First-principles data

## ScZn2Ga (space group P4/mmm), neutral Ga vacancy, 32-atom cell, from the pure elements
r2SCAN meta-GGA results
ΔEf: 1.80 eV

## CaInAlF₆ (space group P312)
HSE06 hybrid DFT results
calculated maximum gap around the Fermi energy: 5.252 eV
calculated gap between the highest occupied and lowest unoccupied levels: 5.252 eV

## LaCo2P2 (space group P4/nmm)
GGA-PBEsol results
atomic volume: 14.5 Å³/atom

## WTi₂VO₈ (space group Cmmm)
r2SCAN meta-GGA results
remark: not the ground state
average DOS within approximately ±0.4 eV of the Fermi level: 0.330 states/eV per atom
spin polarisation near the Fermi level: 59.00 %
largest on-site spin moment: 1.822 μ_B

## TiMnIrZn, (110) film, about 8 Å thick
GGA-PBEsol results
unit cell dimension a: 4.233 Å
b: 5.986 Å
mean nearest-neighbor separation: 2.492 Å
out-of-plane distance between the outermost atoms: 7.104 Å

## Zr₂Cu₃AgSi₄ (space group C222)
PET-OMAD-S (machine-learned potential) results
polycrystalline shear wave velocity: 2.916 km s⁻¹
ΘD (elastic): 397.2 K

## MgPbBr₄ (space group P2/m)
LDA (VWN) results
calculated VBM–CBM gap: 2.74 eV

## Li₂PtBr₆ (space group P3̄1m)
MACE-MPA-0+D3(BJ) (machine-learned potential) results
lowest q = 0 optical phonon frequency ν_opt (minus sign if imaginary): 57.40 1/cm

## Sc₃RhPd₂Ga₃ (space group P6̄2m)
SevenNet-0 (machine-learned potential) results
lowest q = 0 optical phonon frequency ν_opt (minus sign if imaginary): 80.41 1/cm

## V2FeGa (space group Ama2)
HSE06 hybrid DFT results
average DOS within approximately ±0.4 eV of the Fermi level: 0.453 states/eV per atom

## RuPtZnAl (space group F4̄3m), (110) face, 8.5 Å thick film
r2SCAN meta-GGA results
electron work function: 4.80 eV

## Sc2RhPd (space group Immm)
HSE06 hybrid DFT results
average DOS within approximately ±0.4 eV of the Fermi level: 0.461 states/eV per atom

## HfZr₂NbN₄ (space group R3m), (112̄0) face, 7.9 Å thick film
HSE03 results
remark: doubtful: it includes the strain energy of another functional's geometry
γ_surf: 2.68 J/m^2

## bridgmanite (magnesium metasilicate), molybdenum atom occupying a magnesium lattice site, 1 in every 8 substituted
GGA-PBEsol results
remark: doubtful: the cell isn't fully relaxed
net magnetic moment of the simulation cell (spin only): 2 μ_B
largest on-site spin moment: 1.220 μ_B

## W₂MoTe₆ (space group P6̄m2)
optB88-vdW results
calculated maximum gap around the Fermi energy: 0.891 eV
calculated gap between the highest occupied and lowest unoccupied levels: 0.891 eV

## Lu₂Pt (space group Pnma), (010) face, 6.9 Å thick film
HSE06 hybrid DFT results
electron work function: 3.33 eV

## Rh4Al (space group I4/m), (110) surface, 8.4 Å film
GGA-PBEsol results
average DOS within approximately ±0.2 eV of the Fermi level: 1.332 states/eV per atom

## NbMoSe₂Te₂ (space group P6̄m2)
r2SCAN+rVV10 results
average DOS within approximately ±0.4 eV of the Fermi level: 0.600 states/eV per atom

## Ti₃TaAl₈ (space group Amm2), neutral titanium vacancy (site 1 of 3), 36-atom supercell
r2SCAN meta-GGA results
average DOS within approximately ±0.4 eV of the Fermi level: 0.406 states/eV per atom

## FeRh₂Pt₉ (space group P4/mmm), ruthenium atom occupying an iron lattice site, 1 in every 4 substituted
r2SCAN meta-GGA results
average DOS within approximately ±0.4 eV of the Fermi level: 1.184 states/eV per atom
spin polarisation near the Fermi level: -4.67 %
largest on-site spin moment: 3.585 μ_B

## BaTeI (space group Immm), (010) face, 13.0 Å thick film
HSE12 results
calculated VBM–CBM gap: 2.50 eV

## Sc₃FeC₄ (space group Immm), (100) face, 5.0 Å thick film
PET-OMat-S (machine-learned potential) results
γ_surf: 1.73 J/m^2

## CoPt2Ni (space group I4/mmm), (100) surface, 7.5 Å film
r2SCAN+rVV10 results
net magnetic moment μ: 1.00 μ_B/atom

## Sr4RuO6 (space group R-3c)
HSE06 hybrid DFT results
net magnetic moment μ: 0.18 μ_B/atom